Simulation summary

compound; symmetry; theory; formation energy relative to the convex hull [meV atom⁻¹]; cohesive energy Ec [eV per atom]; ρ_calc [g/cm³]
KVO(SO4)2; P212121; DFT (r2SCAN); 0.0; 4.70; 2.78